{"compound": "ScAlSiO", "space_group": "R-3m", "method": "SevenNet-l3i5 (machine-learned potential)", "lowest optical phonon at the zone centre (negative if imaginary) [cm⁻¹]": -119.5}
{"compound": "SnCdS2", "space_group": "P4/mmm", "system": "uniaxial [100] strain of +1%", "method": "DFT-r2SCAN", "remark": "without LO-TO splitting", "highest zone-center phonon [cm-1]": 192}